gamma-BeCu by r2SCAN => ΔE_f -0.1 eV/atom
In2MgLi4GeTe4Se4 (space group No. 111) by r2SCAN+rVV10 => ΔE_f -0.9 eV/atom